Simulation summary

Formula, Space group, Case, Functional, Electron affinity (EA) [eV]
rhombohedral ordered Ge0.5Si0.5C, R3m, "(11-20) surface plane, 7.9 Å film, hydrogen-capped", BLYP+D3, 2.1